Cu₂InAlO₄ (space group P-3m1, no. 164), +2% biaxial strain in the (10-10) plane by r2SCAN+D3(BJ) -> calculated smallest direct gap 1.656 eV